Calculated properties

Calculations on Y2RuCoZn (Imm2, orthorhombic) with DFT-PBEsol yield a density of states within about 0.2 eV of the Fermi level of 0.785 states/eV per atom, a shear modulus (Hill average) of 41.15 GPa, a Young's modulus (Hill average) of 109.5 GPa, a Poisson's ratio (Hill average) of 0.331, a longitudinal speed of sound in a polycrystal of 4.728 km/s and a transverse speed of sound in a polycrystal of 2.377 km/s.

Calculations on Hf2AgNi (Amm2, orthorhombic) with r²SCAN+rVV10 yield a density of states within about 0.2 eV of the Fermi level of 0.994 states/eV per atom and a mean Fermi velocity of 2.445 10⁵ m/s.

With DFT (LDA), we obtain for V2Pt3Zn (P4/mmm, tetragonal) a lowest optical phonon at the zone centre (negative if imaginary) of 69.84 cm⁻¹.

With DFT-PBEsol, we obtain for Sm6ZnCu2Al3 (Cmmm, orthorhombic) a volume of 23.5 Å³/atom.

With DFT-r2SCAN, we obtain for V8NiPd (Cmmm) a density of states within about 0.4 eV of the Fermi level of 1.239 states/eV per atom and a highest zone-centre vibration of the computed cell of 312.6 cm⁻¹.

With EAM (force field), we obtain for TaPt (Cmcm, orthorhombic) (under biaxial strain of +3% in the (010) plane, other dimensions fixed) (remark: without LO-TO splitting) a highest zone-center phonon frequency of 128 cm-1.

Calculations on CsKS (P42/mmc, tetragonal) with PET-OMAD-S (machine-learned potential) yield a bulk modulus of 17 GPa.

Calculations on SrCu2O2 (I41/amd, tetragonal) with DFT-HSE06 yield a formation energy of -1.44 eV/atom.

Calculations on WTa2VC3 (R3m) with DFT-PBEsol (remark: without LO-TO splitting) yield a highest zone-center phonon frequency of 716 cm-1.

Calculations on MgYCuAsP (Cm, monoclinic) with DFT-r2SCAN yield a density of 4.739 g/cm³, a mean distance to the nearest neighbour of 2.540 Å, a lattice constant a of 15.43 Å, a lattice constant b of 4.079 Å, a lattice constant c of 7.076 Å and a β of the conventional cell of 117.2 °.

Calculations on HgZn2S2Se (Imm2, orthorhombic) with DFT-PBEsol yield a volume of 22.1 Å³/atom.

Calculations on L12 PtNi3 (Pm-3m, cubic) with BEEF-vdW yield a volume of 12.4 Å³/atom.

Calculations on Ga2Al2N3As (P3m1) (at 20 GPa) with DFT-r2SCAN (remark: without LO-TO splitting) yield a highest zone-center phonon frequency of 776 cm-1.

Calculations on MgHg2S3 (Cc, monoclinic) with PBE0 yield a calculated smallest direct gap of 2.244 eV.

Calculations on In6PAs4Sb (P3m1, trigonal) with DFT-r2SCAN (remark: without LO-TO splitting) yield a highest zone-center phonon frequency of 310 cm-1.

Calculations on MnP-type nickel germanide (under uniaxial strain of +2% in the [001] direction, other dimensions fixed) with DFT-HSE06 yield a density of states within about 0.2 eV of the Fermi level of 0.214 states/eV per atom, an energy relative to the unstrained cell of 3.155 meV/atom and a uniaxial stress, positive in tension of 4.040 GPa.